a free-standing (111) film of 2 cation layers cut from polar orthorhombic (Pca21) ZrO2, polar axis c, with 4 × (O replaced by 2 F) on each face per 46 Å² cell, faces named by its polarization as cut / one-shot HSE06 on r2SCAN+rVV10 orbitals and geometries (remark: not checked against measurements; the film left that phase as it relaxed, and what it became depends on the search; the phase may yet survive in DFT) / area-normalized excess energy ΔE/2A (average of both faces, relative to the crystal and free HF and H2O at 0 K) -1.070 J/m² / relative energy (references: monoclinic P21/c bulk, free HF and free H2O, 0 K) -701.8 meV per cation / ΔE per O → 2 F exchange vs. the bare slab (HF in, H2O out, negative if favorable) -1.572 eV
slab model of the orthorhombic Pca21 Hf0.5Zr0.5O2 (111) surface (free-standing, 5 cation layers), polar axis: c, ordering: alternate Hf and Zr planes, adsorbate loading per face: 5 H2O per 45 Å² / PBEsol on r2SCAN+rVV10 geometries (remark: not checked against measurements; includes the effect of the field from its faces' net charge) / slab energy in excess of the bulk crystal and free H2O at 0 K, divided by the total area of both surfaces -0.517 J/m² / energy with respect to the bulk monoclinic (P21/c) phase and isolated H2O at 0 K -91.3 meV per cation
slab model of the orthorhombic Pca21 HfO2 (011) surface (free-standing, 8 cation layers), polar axis c, with 1 × (O²⁻ added on the positive face and O²⁻ taken off on the negative face) per 37 Å² cell / r2SCAN on r2SCAN+rVV10 geometries (remark: not checked against measurements; includes the effect of the field from its faces' net charge; it may have no barrier to the lower form; only metastable) / surface excess energy per unit area relative to the parent crystal, averaged over both sides 1.908 J/m² / total energy relative to the bulk m-phase (P21/c) 614.7 meV per cation